First-principles data

Sc3YAlN5 (R3m, No. 160) by r2SCAN+rVV10 -> hole mass (harmonic mean over directions) 0.405 m_e